First-principles data

1. Cu₄InGa₃O₈ (C2/m, #12): MACE-MPA-0 (machine-learned potential) GH 45.26 GPa, Hill Young's modulus EH 121.4 GPa, ν (Hill average) 0.341, polycrystalline longitudinal sound velocity 5.596 km/s, isotropic aggregate VS 2.748 km/s, θD from elastic constants 398.8 K
2. SnGe₃Se₂Te₂ (Pm, #6): GGA-PBEsol effective mass of electrons 0.24 mₑ